| formula | case | method | remark | result |
|---|---|---|---|---|
| InGaZnO4 in a low-density amorphous state at 5.24 g/cm³ | O atom (bonded to 1 In and 2 Zn at 1.89 to 2.03 Å), no defects, quench #7 | r2SCAN with semicore states | such values missed their lab check; a learned potential made the glass; the sign means little, as η is near 1 | quadrupole coupling C_Q of ¹⁷O 3.48 MHz |
| m-HfO2(001) on a-SiO2 | O atom (bonded to 2 Hf at 2.04 to 2.05 Å and 1 La at 2.29 Å; bonded to the added La; 2.0 Å into the monoclinic HfO2 from the interface) at an O vacancy with 2 La in place of 2 Hf beside it (charge -1; spin moment 1 μB; 0.9 Å into the monoclinic HfO2 from the interface) in a stack | PBEsol ΔSCF on HSE06 geometries | atoms' shifts narrowly missed their lab check; one small model of the interface; includes a wider rearrangement of the stack | initial-state part of the O 1s shift (relative to the same atom without the defect) -0.32 eV; final-state (screening) part of the O 1s shift (relative to the same atom without the defect) -0.09 eV |